Formula; Space group; Functional; Remark; Energy difference ΔE with respect to the P21/m ordered configuration [meV per atom]
TiZr2N3; C2/m; r²SCAN+rVV10; doubtful: it includes the strain energy of another functional's geometry; -3.584